Simulation summary

Compound; Symmetry; Method; Calculated band-gap energy [eV]
AlInCdO₄; Imma, orthorhombic; GGA-PBE; 1.39